DFT results

formula; case; theory; remark; C_Q(⁷¹Ga) [MHz]
amorphous InGaZnO4 (cooled at 3 K/ps); "Ga atom (bonded to 6 O; to 5 O without the defect; 2.41 Å from the defect) at interstitial H (charge -1; as a hydroxyl; nearest metals Ga at 2.4 Å, Ga at 2.5 Å, Zn at 2.5 Å, Ga at 2.6 Å and In at 2.7 Å)"; HSE06 on r2SCAN geometries; "such values missed their lab check; a learned potential made the glass; metals trap two of the electrons, and in HSE06 such forms are almost never as stable as charge +1; includes a lasting rearrangement of the glass"; 17.2